Relaxed structures from a DFT study of these cases:
- C on Ga's site with added H near the interface of Al2O3 on cation-terminated In0.5Ga0.5As(001)
- C on Ga's site near the interface of Al2O3 on cation-terminated In0.5Ga0.5As(001)

They can include metastable forms and reference structures, such as a clean host or a free molecule. Learned potentials proposed many of the starting structures, and made any amorphous part.

A periodic cell (Al58As48CGa27H3In28O98, charge -1, net moment 1 μB), relaxed in r2SCAN:
263
Lattice="11.849 0 0 0 11.7451 0 0.4268 0.5867 31.418" pbc="T T T"
In 6.545 5.643 0.024
In 0.471 0.121 0.068
Ga 9.11 3.15 0.102
O 7.891 10.607 0.132
Ga 2.678 3.323 0.242
In 11.445 6.621 0.273
In 6.148 0.081 0.456
Ga 2.927 9.188 0.865
Ga 8.993 9.291 0.854
As 4.402 4.757 1.506
As 7.663 1.833 1.649
As 10.275 4.728 1.657
As 7.554 7.486 1.745
As 1.699 1.683 1.824
As 1.567 7.482 1.823
As 10.566 10.796 1.886
As 4.443 10.651 2.004
In 0.072 3.239 3.122
In 5.944 3.292 3.078
Ga 9.038 0.393 3.216
Ga 3.129 6.102 3.182
Ga 8.909 6.096 3.244
In 6.028 8.992 3.285
In 0.11 9.132 3.316
Ga 3.03 0.371 3.396
As 1.715 4.66 4.62
As 7.663 10.577 4.614
As 4.489 1.821 4.712
As 10.324 1.863 4.7
As 7.545 4.652 4.685
As 4.359 7.615 4.714
As 10.325 7.592 4.667
As 1.713 10.567 4.784
In 6.069 0.279 6.142
In 11.901 0.327 6.147
Ga 3.063 3.244 6.147
In 0.126 6.147 6.117
Ga 8.994 9.113 6.116
Ga 8.948 3.255 6.183
In 6.003 6.167 6.162
Ga 3.061 9.103 6.222
As 1.673 1.784 7.586
As 7.63 1.757 7.646
As 4.406 4.704 7.619
As 10.352 4.713 7.606
As 1.685 7.623 7.632
As 7.612 7.679 7.577
As 4.451 10.579 7.625
As 10.345 10.559 7.609
Ga 3.031 0.305 9.039
Ga 9.002 6.233 9.035
Ga 9.005 0.281 9.105
In 11.924 3.217 9.1
In 6.026 3.259 9.093
Ga 3.056 6.162 9.091
In 6.04 9.116 9.116
In 11.933 9.09 9.106
As 4.372 1.786 10.472
As 1.66 4.729 10.54
As 7.628 4.807 10.488
As 4.445 7.604 10.549
As 1.685 10.582 10.53
As 10.36 1.739 10.579
As 10.363 7.611 10.588
As 7.649 10.562 10.571
In 6.043 0.404 11.918
Ga 8.914 3.276 11.935
Ga 3.047 3.262 11.954
Ga 3.038 9.065 11.955
In 11.931 0.23 12.097
In 11.937 6.127 12.111
In 6.073 6.208 12.087
Ga 9.039 9.118 12.073
As 7.617 1.84 13.329
As 4.462 10.56 13.292
As 1.715 1.812 13.425
As 4.421 4.694 13.449
As 10.341 4.598 13.541
As 1.701 7.648 13.518
As 7.721 7.631 13.598
As 10.322 10.577 13.621
Ga 3.145 0.292 14.715
In 6.043 3.221 14.878
Ga 3.09 6.145 14.907
In 6.139 9.325 14.851
In 11.873 9.023 15.022
In 11.841 3.006 15.058
Ga 9.038 6.037 15.091
H 8.367 1.333 15.305
As 10.636 0.643 15.918
C 8.735 0.905 16.245
As 1.748 10.672 16.194
As 4.564 1.51 16.284
As 4.605 7.638 16.328
As 1.757 4.622 16.385
As 7.663 10.955 16.449
As 7.696 4.475 16.539
As 10.442 7.444 16.661
Ga 2.962 9.02 17.432
Ga 8.87 9.139 17.541
Ga 3.086 2.885 17.593
Ga 8.723 2.24 17.731
In 6.479 6.431 17.741
In 0.506 0.386 18.054
O 1.576 7.954 18.146
In 0.56 6.126 18.192
O 7.398 8.207 18.318
In 5.986 12.052 18.294
H 10.003 2.83 18.382
O 1.622 2.112 18.564
O 4.335 3.309 18.943
O 7.726 1.347 19.029
O 2.788 9.996 19.113
O 8.775 10.142 19.193
O 3.388 6.013 19.499
O 4.304 0.668 19.639
Al 1.348 8.902 19.595
O 0.732 4.634 19.735
Al 7.218 9.285 19.732
O 5.688 10.185 19.705
Al 4.607 4.833 19.752
O 6.09 5.844 19.762
O 11.514 9.345 19.833
Al 1.162 2.96 20.042
O 11.68 11.775 19.997
Al 4.016 10.748 20.173
Al 10.221 10.654 20.163
O 11.869 7.007 20.494
Al 4.371 2.239 20.578
Al 8.008 1.456 20.788
O 11.49 2.518 20.822
O 6.266 2.198 20.948
Al 3.139 6.804 20.986
O 2.312 8.314 20.966
O 2.607 2.937 21.077
O 9.594 0.504 21.154
Al 0.496 5.528 21.22
O 7.248 8.201 21.174
Al 6.232 6.714 21.335
O 4.77 4.044 21.36
Al 11.043 8.354 21.353
O 8.584 3.108 21.474
O 9.655 9.572 21.473
Al 11.445 0.868 21.658
O 3.213 10.616 21.834
Al 10.314 3.295 21.93
Al 6.715 3.697 21.91
O 2.159 5.658 21.983
O 4.589 6.936 21.982
O 7.355 11.926 21.967
O 4.303 1.221 22.201
O 10.993 4.918 22.208
O 6.959 5.444 22.347
O 1.272 0.93 22.408
Al 3.098 4.082 22.422
O 9.921 7.391 22.469
Al 8.526 8.564 22.497
O 0.372 9.067 22.538
Al 2.184 9.243 22.478
Al 5.99 1.111 22.622
Al 9.002 11.495 22.83
Al 2.889 12.103 22.846
O 10.887 11.468 23.08
O 11.029 2.332 23.248
O 6.545 2.721 23.377
Al 10.319 6.024 23.472
O 1.637 3.752 23.61
O 2.908 8.099 23.647
O 4.188 4.752 23.691
O 8.564 9.968 23.688
Al 1.072 2.07 23.802
Al 3.837 6.56 23.791
O 7.625 7.69 23.828
Al 11.836 10.235 23.833
O 8.849 1.18 23.966
Al 7.318 5.986 24.029
O 1.82 10.338 24.091
O 8.988 5.171 24.228
O 6.171 0.481 24.396
O 2.815 1.287 24.383
O 11.781 6.358 24.439
Al 7.343 1.789 24.617
Al 1.214 5.107 24.729
O 5.296 6.806 24.743
Al 10.337 1.675 24.895
Al 8.189 8.935 25.102
Al 2.425 8.98 25.108
O 12.114 1.466 25.243
Al 5.067 4.669 25.24
O 6.833 4.8 25.248
O 11.043 9.549 25.245
O 2.661 5.936 25.257
O 6.366 9.544 25.396
O 9.487 7.562 25.56
Al 8.563 4.143 25.71
Al 11.423 7.765 25.705
O 10.257 3.356 25.785
Al 3.722 1.467 25.894
Al 5.412 8.156 25.898
Al 6.094 11.226 25.859
O 4.655 3.035 25.967
O 7.845 2.529 26.085
O 1.266 8.308 26.22
O 3.748 8.758 26.231
O 9.771 0.495 26.275
O 1.058 4.303 26.312
O 4.592 11.802 26.556
O 8.606 9.698 26.699
Al 10.303 10.503 26.7
Al 0.766 1.05 26.846
O 4.56 5.364 26.913
Al 2.645 5.106 27.021
O 2.419 1.494 27.134
Al 11.44 3.663 27.09
Al 9.395 6.65 27.062
O 11.16 6.563 27.053
O 6.589 7.473 27.087
O 12.122 11.174 27.062
O 6.969 12.049 27.207
O 8.748 5.038 27.258
Al 8.482 1.274 27.369
Al 2.618 8.094 27.608
Al 4.885 3.665 27.736
O 11.57 2.068 27.873
O 1.939 6.45 27.989
Al 7.642 8.836 28.038
Al 5.621 6.332 28.136
O 3.131 3.813 28.211
O 10.835 9.455 28.213
O 4.181 7.558 28.421
O 6.067 9.712 28.442
Al 5.434 12.102 28.358
O 4.939 2.092 28.468
O 8.832 2.66 28.546
O 6.294 4.612 28.48
Al 12.127 6.204 28.452
O 8.879 7.463 28.472
Al 12.225 10.42 28.623
Al 8.039 4.216 28.725
O 11.764 4.494 28.688
O 1.973 9.526 28.694
Al 3.105 1.959 28.766
O 9.253 12.045 28.82
Al 10.569 1.418 29.23
O 3.73 11.907 29.155
Al 5.207 8.568 29.437
Al 10.005 8.477 29.463
O 8.446 9.501 29.524
O 6.206 7.12 29.748
O 11.447 7.187 29.678
O 11.763 11.777 29.72
Al 3.036 10.478 29.768
Al 8.09 11.16 29.793
O 6.535 12.029 29.831
O 1.736 2.135 29.917
Al 0.654 3.539 30.023
O 8.348 4.759 30.432
O 10.908 2.682 30.572
O 4.193 9.387 30.589
H 4.137 3.256 30.684
O 1.507 4.662 31.059
O 10.475 8.826 31.178
O 2.146 10.785 31.25

A periodic cell (Al58As48CGa27H3In28O98, charge -1, net moment 1 μB), relaxed in r2SCAN:
263
Lattice="11.849 0 0 0 11.7451 0 0.4268 0.5867 31.418" pbc="T T T"
In 6.527 5.629 0.024
In 0.47 0.11 0.071
Ga 9.096 3.135 0.101
O 7.874 10.585 0.137
Ga 2.671 3.305 0.253
In 11.425 6.601 0.274
In 6.13 0.056 0.463
Ga 2.913 9.164 0.86
Ga 8.972 9.266 0.859
As 4.39 4.733 1.517
As 7.649 1.809 1.652
As 10.259 4.704 1.664
As 1.685 1.661 1.834
As 1.55 7.46 1.822
As 7.535 7.458 1.755
As 10.553 10.765 1.886
As 4.425 10.62 2.014
In 0.045 3.205 3.133
In 5.922 3.256 3.091
Ga 9.017 0.353 3.217
Ga 3.103 6.07 3.19
Ga 8.885 6.06 3.256
In 6.001 8.952 3.297
In 0.086 9.098 3.326
Ga 3.005 0.334 3.408
As 1.692 4.623 4.631
As 7.634 10.538 4.622
As 4.462 1.781 4.729
As 10.303 1.813 4.707
As 7.521 4.612 4.702
As 4.333 7.574 4.73
As 10.301 7.553 4.681
As 1.687 10.53 4.802
In 0.095 6.098 6.133
Ga 8.96 9.07 6.127
In 6.027 0.219 6.159
In 11.877 0.288 6.173
Ga 3.028 3.199 6.168
Ga 8.912 3.185 6.189
In 5.969 6.119 6.183
Ga 3.03 9.057 6.241
As 1.647 1.739 7.628
As 4.378 4.647 7.643
As 10.328 4.629 7.601
As 1.654 7.574 7.649
As 7.572 7.642 7.594
As 10.31 10.515 7.624
As 7.595 1.685 7.663
As 4.404 10.533 7.661
Ga 8.956 6.137 8.995
Ga 8.964 0.21 9.138
Ga 2.991 0.254 9.103
In 5.969 3.162 9.114
In 11.88 3.156 9.146
Ga 3.019 6.105 9.109
In 11.905 9.055 9.115
In 5.998 9.074 9.152
As 7.594 4.717 10.46
As 10.344 7.49 10.517
As 4.357 1.696 10.558
As 10.291 1.685 10.632
As 1.636 4.665 10.569
As 4.392 7.554 10.57
As 7.6 10.517 10.633
As 1.604 10.554 10.599
Ga 2.98 3.168 12.005
Ga 8.868 3.255 11.986
In 6.001 6.067 12.044
Ga 8.924 8.868 11.961
Ga 3.01 9.046 11.982
In 6.059 0.381 12.079
In 11.918 6.091 12.117
In 11.836 11.95 12.196
As 4.449 10.475 13.36
As 1.638 1.771 13.545
As 7.598 1.898 13.482
As 4.356 4.624 13.476
As 10.362 4.556 13.547
As 7.639 7.46 13.54
As 1.681 7.61 13.536
As 10.336 10.143 13.526
H 8.98 0.36 14.273
C 9.082 11.075 14.594
Ga 3.067 11.918 14.756
Ga 3.07 6.115 14.916
In 6.099 9.113 14.881
In 5.985 3.228 14.952
Ga 9.031 5.979 15.051
In 11.874 3.129 15.214
In 11.893 8.841 15.183
As 7.858 10.724 16.022
As 4.547 1.442 16.303
As 4.526 7.579 16.347
As 1.575 10.705 16.257
As 10.29 1.467 16.49
As 7.648 4.519 16.543
As 1.821 4.663 16.461
As 10.406 7.3 16.73
Ga 2.927 9.062 17.385
Ga 8.84 9.063 17.459
Ga 3.125 2.883 17.634
In 6.444 6.46 17.757
In 0.349 0.61 18.021
Ga 8.986 2.816 18.009
O 1.571 7.987 18.148
In 6.067 0.566 18.333
In 0.58 6.143 18.277
O 7.369 8.22 18.325
O 1.7 2.125 18.628
O 7.88 1.494 18.943
O 4.391 3.341 18.95
H 9.539 3.77 19.106
O 2.868 10.011 19.084
O 8.796 10.171 19.077
O 3.389 6.023 19.519
O 4.312 0.75 19.635
Al 1.388 8.988 19.568
O 5.789 10.357 19.599
Al 7.258 9.347 19.697
O 0.777 4.633 19.787
Al 4.625 4.862 19.774
O 6.099 5.874 19.774
O 11.533 9.335 19.808
O 11.721 11.753 19.983
Al 1.205 2.968 20.086
Al 10.238 10.651 20.094
Al 4.067 10.82 20.122
O 11.853 6.982 20.493
Al 4.397 2.285 20.603
Al 8.059 1.491 20.753
O 11.514 2.51 20.825
O 6.31 2.217 20.905
O 2.307 8.342 20.945
Al 3.139 6.835 20.994
O 9.618 0.513 21.111
O 2.646 2.959 21.116
O 7.23 8.262 21.154
Al 0.511 5.535 21.257
Al 6.245 6.751 21.337
Al 11.055 8.361 21.323
O 4.806 4.057 21.374
O 9.642 9.572 21.399
O 8.607 3.111 21.518
Al 11.475 0.844 21.615
O 3.247 10.643 21.797
Al 10.342 3.298 21.939
Al 6.755 3.714 21.904
O 7.387 11.946 21.927
O 2.177 5.69 22.014
O 4.599 6.96 21.98
O 4.345 1.237 22.2
O 11.004 4.924 22.231
O 6.976 5.471 22.341
O 1.292 0.941 22.392
Al 3.115 4.108 22.447
O 9.93 7.416 22.457
Al 8.533 8.586 22.466
O 0.38 9.081 22.515
Al 2.2 9.274 22.457
Al 6.029 1.116 22.607
Al 9.027 11.515 22.797
Al 2.917 12.127 22.822
O 10.904 11.471 23.039
O 11.054 2.352 23.265
O 6.564 2.725 23.361
Al 10.318 6.05 23.472
O 1.65 3.765 23.615
O 2.922 8.123 23.63
O 4.207 4.774 23.7
O 8.591 9.985 23.656
Al 1.076 2.079 23.792
Al 3.847 6.582 23.792
O 7.636 7.714 23.805
Al 11.847 10.245 23.812
O 8.876 1.185 23.952
Al 7.315 6.012 24.029
O 1.832 10.355 24.067
O 8.991 5.199 24.234
O 6.209 0.483 24.378
O 2.832 1.3 24.367
O 11.788 6.38 24.433
Al 7.371 1.798 24.599
Al 1.219 5.126 24.727
O 5.316 6.833 24.732
Al 10.353 1.694 24.896
Al 2.437 8.999 25.092
Al 8.208 8.957 25.077
O 12.129 1.466 25.239
Al 5.081 4.669 25.242
O 6.84 4.811 25.241
O 11.055 9.569 25.23
O 2.666 5.959 25.252
O 6.385 9.561 25.384
O 9.499 7.58 25.545
Al 8.571 4.159 25.704
Al 11.435 7.783 25.696
O 10.268 3.372 25.786
Al 6.113 11.243 25.85
Al 3.729 1.476 25.885
Al 5.426 8.178 25.89
O 4.666 3.04 25.965
O 7.86 2.539 26.069
O 1.277 8.327 26.207
O 3.759 8.776 26.217
O 9.782 0.511 26.276
O 1.066 4.32 26.31
O 4.606 11.814 26.541
O 8.619 9.714 26.681
Al 10.315 10.517 26.691
Al 0.776 1.057 26.844
O 4.566 5.372 26.903
Al 2.653 5.12 27.017
O 11.168 6.58 27.045
Al 9.403 6.665 27.047
O 2.43 1.502 27.128
Al 11.452 3.672 27.09
O 6.597 7.486 27.079
O 12.13 11.182 27.061
O 6.979 12.062 27.206
O 8.752 5.055 27.252
Al 8.49 1.289 27.367
Al 2.628 8.107 27.593
Al 4.889 3.672 27.735
O 11.581 2.076 27.871
O 1.945 6.464 27.981
Al 7.652 8.852 28.021
Al 5.628 6.343 28.125
O 3.137 3.824 28.209
O 10.842 9.461 28.207
Al 12.134 6.215 28.445
O 4.191 7.568 28.404
O 6.072 9.72 28.432
Al 5.441 12.109 28.354
O 4.943 2.099 28.468
O 8.831 2.677 28.534
O 6.297 4.623 28.472
O 8.883 7.475 28.457
Al 12.235 10.42 28.618
Al 8.042 4.23 28.718
O 11.773 4.503 28.687
O 1.984 9.532 28.685
Al 3.11 1.966 28.765
O 9.255 12.061 28.827
O 3.736 11.909 29.149
Al 10.584 1.416 29.228
Al 5.214 8.573 29.429
Al 10.006 8.482 29.455
O 8.453 9.514 29.506
O 6.205 7.121 29.745
O 11.454 7.194 29.674
O 11.769 11.774 29.718
Al 3.044 10.48 29.764
Al 8.093 11.168 29.794
O 6.535 12.031 29.832
O 1.737 2.135 29.913
Al 0.654 3.539 30.023
O 8.341 4.756 30.432
O 10.906 2.68 30.568
O 4.197 9.384 30.584
H 4.127 3.231 30.695
O 1.504 4.652 31.071
O 10.451 8.803 31.18
O 2.146 10.776 31.244

A periodic cell (Al58As48CGa27H3In28O98, charge -1, net moment 1 μB), relaxed in r2SCAN:
263
Lattice="11.849 0 0 0 11.7451 0 0.4268 0.5867 31.418" pbc="T T T"
In 6.544 5.624 0.026
In 0.461 0.117 0.06
Ga 9.107 3.137 0.103
O 7.886 10.597 0.123
Ga 2.67 3.309 0.24
In 11.445 6.598 0.271
In 6.141 0.064 0.451
Ga 8.985 9.274 0.842
Ga 2.915 9.179 0.861
As 4.394 4.737 1.502
As 7.655 1.815 1.647
As 10.267 4.711 1.659
As 7.547 7.469 1.741
As 1.686 1.667 1.82
As 1.561 7.467 1.817
As 10.557 10.775 1.878
As 4.436 10.634 2.004
In 0.054 3.212 3.126
In 5.928 3.266 3.076
Ga 9.025 0.363 3.21
Ga 3.116 6.079 3.177
Ga 8.894 6.074 3.245
In 6.013 8.964 3.284
In 0.092 9.108 3.312
Ga 3.012 0.347 3.393
As 1.702 4.633 4.615
As 7.649 10.546 4.612
As 4.469 1.794 4.711
As 10.308 1.824 4.699
As 7.527 4.624 4.682
As 4.345 7.585 4.712
As 10.311 7.565 4.668
As 1.695 10.54 4.783
In 6.043 0.24 6.135
Ga 3.039 3.212 6.15
In 0.107 6.111 6.113
Ga 8.974 9.079 6.119
In 11.881 0.291 6.156
Ga 8.92 3.208 6.174
In 5.98 6.13 6.164
Ga 3.039 9.069 6.219
As 7.595 1.719 7.644
As 1.655 1.75 7.597
As 4.383 4.666 7.626
As 10.334 4.654 7.584
As 1.666 7.583 7.628
As 7.588 7.64 7.577
As 4.426 10.544 7.622
As 10.32 10.524 7.617
Ga 3.01 0.265 9.05
Ga 8.976 6.158 9
Ga 8.961 0.239 9.108
In 5.982 3.203 9.105
In 11.889 3.171 9.11
Ga 3.029 6.122 9.097
In 11.913 9.046 9.103
In 6.011 9.081 9.113
As 4.343 1.732 10.514
As 1.632 4.681 10.548
As 7.605 4.747 10.475
As 10.341 7.517 10.534
As 1.662 10.543 10.532
As 10.318 1.695 10.585
As 4.417 7.566 10.552
As 7.616 10.513 10.577
Ga 8.866 3.222 11.948
In 6.038 0.364 11.966
Ga 2.984 3.205 11.984
Ga 3.018 9.034 11.96
Ga 9.054 9.019 12.004
In 6.048 6.147 12.064
In 11.915 6.094 12.109
In 11.834 11.859 12.093
As 4.432 10.519 13.331
As 1.62 1.719 13.435
As 7.605 1.802 13.401
As 4.391 4.656 13.443
As 10.308 4.565 13.542
As 1.66 7.641 13.528
As 7.684 7.576 13.565
As 10.16 10.496 13.553
Ga 3.061 11.966 14.745
H 8.91 0.728 14.862
In 5.975 3.147 14.872
Ga 3.104 6.168 14.875
In 11.723 8.995 14.947
In 6.16 9.294 14.861
In 11.811 2.994 15.059
Ga 8.994 6.015 15.068
C 9.155 0.298 15.829
As 1.559 10.646 16.178
As 4.537 1.423 16.29
As 1.833 4.541 16.295
As 4.529 7.697 16.346
As 7.76 10.868 16.446
As 7.571 4.513 16.507
As 10.411 7.381 16.657
As 10.349 1.446 16.815
Ga 2.823 9.049 17.467
Ga 3.124 2.845 17.604
Ga 8.867 9.064 17.622
In 6.385 6.476 17.752
In 0.593 6.022 18.002
Ga 8.827 2.92 18.071
O 1.525 7.877 18.179
In 0.606 12.066 18.183
In 6.089 0.41 18.302
O 7.374 8.188 18.385
O 1.636 2.136 18.579
O 4.369 3.323 18.935
O 7.854 1.544 18.965
H 9.579 3.872 19.048
O 2.674 10.018 19.108
O 8.738 10.155 19.24
O 3.443 6.034 19.505
O 4.309 0.697 19.612
O 0.738 4.716 19.708
Al 1.192 8.688 19.69
O 5.656 10.212 19.67
Al 4.641 4.838 19.762
O 6.127 5.844 19.78
Al 7.177 9.316 19.759
O 11.391 9.34 19.801
Al 1.173 3.028 20.033
Al 3.966 10.766 20.114
O 11.737 11.745 20.1
Al 10.201 10.707 20.181
Al 4.388 2.255 20.571
O 12.007 7.174 20.588
Al 8.048 1.502 20.77
O 11.504 2.557 20.794
O 6.297 2.208 20.916
Al 3.197 6.832 20.99
O 2.4 8.354 20.969
O 9.62 0.559 21.142
O 2.619 2.987 21.062
Al 0.54 5.615 21.201
O 7.242 8.243 21.205
Al 6.262 6.727 21.347
O 4.8 4.048 21.364
Al 11.01 8.447 21.407
O 8.596 3.14 21.501
O 9.637 9.692 21.559
Al 11.466 0.918 21.685
O 3.227 10.667 21.82
Al 10.337 3.35 21.906
Al 6.737 3.709 21.906
O 7.378 11.933 21.92
O 2.198 5.687 21.973
O 4.629 6.951 22.004
O 4.325 1.262 22.188
O 11.013 4.989 22.158
O 1.295 0.977 22.416
Al 3.119 4.109 22.421
O 6.987 5.457 22.352
O 9.909 7.447 22.461
Al 8.499 8.615 22.53
O 0.397 9.162 22.515
Al 2.221 9.289 22.469
Al 6.015 1.113 22.595
Al 9.022 11.488 22.811
Al 2.913 12.146 22.833
O 10.899 11.528 23.123
O 11.05 2.374 23.221
O 6.552 2.723 23.36
Al 10.334 6.064 23.452
O 1.65 3.79 23.602
O 2.924 8.13 23.647
O 4.203 4.775 23.693
O 8.54 10.002 23.731
Al 1.103 2.108 23.808
Al 3.849 6.585 23.798
O 7.628 7.705 23.846
Al 11.871 10.295 23.85
O 8.856 1.195 23.936
Al 7.348 5.996 24.029
O 1.85 10.374 24.104
O 9.02 5.194 24.218
O 6.189 0.48 24.37
O 2.84 1.33 24.374
O 11.794 6.395 24.42
Al 7.355 1.795 24.598
Al 1.223 5.139 24.725
O 5.299 6.814 24.764
Al 10.352 1.671 24.858
Al 8.186 8.948 25.128
Al 2.441 9.004 25.111
O 12.129 1.482 25.229
Al 5.088 4.697 25.239
O 6.858 4.81 25.239
O 11.058 9.568 25.233
O 2.67 5.962 25.257
O 6.368 9.551 25.412
O 9.499 7.581 25.562
Al 8.586 4.146 25.696
Al 11.435 7.79 25.704
O 10.271 3.356 25.764
Al 6.101 11.24 25.843
Al 3.737 1.492 25.891
Al 5.418 8.164 25.917
O 4.675 3.056 25.961
O 7.857 2.534 26.068
O 1.277 8.325 26.218
O 3.757 8.775 26.24
O 9.78 0.5 26.252
O 1.065 4.321 26.301
O 4.601 11.819 26.541
O 8.616 9.706 26.715
Al 10.31 10.514 26.696
Al 0.774 1.061 26.836
O 4.572 5.376 26.915
Al 2.657 5.119 27.017
O 11.176 6.572 27.041
O 2.428 1.507 27.124
Al 11.448 3.668 27.074
Al 9.412 6.654 27.057
O 6.606 7.477 27.093
O 12.129 11.185 27.055
O 8.771 5.038 27.248
O 6.975 12.058 27.194
Al 8.493 1.275 27.348
Al 2.628 8.105 27.607
Al 4.895 3.676 27.73
O 11.575 2.075 27.86
O 1.95 6.459 27.985
Al 7.657 8.834 28.049
Al 5.635 6.337 28.14
O 3.14 3.823 28.204
O 10.852 9.454 28.205
Al 5.443 12.116 28.349
Al 12.139 6.206 28.443
O 4.195 7.565 28.417
O 4.945 2.102 28.459
O 8.853 2.658 28.53
O 6.312 4.615 28.471
O 8.894 7.459 28.472
O 6.087 9.71 28.458
Al 12.235 10.428 28.616
Al 8.056 4.214 28.714
O 11.771 4.496 28.675
O 1.983 9.537 28.689
Al 3.111 1.969 28.761
O 9.257 12.04 28.799
O 3.741 11.913 29.146
Al 10.563 1.428 29.213
Al 5.216 8.568 29.445
Al 10.023 8.475 29.46
O 8.468 9.5 29.527
O 11.461 7.185 29.673
O 11.759 11.782 29.71
O 6.211 7.116 29.754
Al 3.046 10.486 29.765
Al 8.095 11.159 29.781
O 6.544 12.038 29.82
O 1.736 2.136 29.905
Al 0.652 3.538 30.014
O 8.352 4.746 30.426
O 10.906 2.681 30.563
O 4.195 9.389 30.588
H 4.127 3.235 30.682
O 1.503 4.657 31.055
O 10.479 8.808 31.18
O 2.147 10.788 31.242
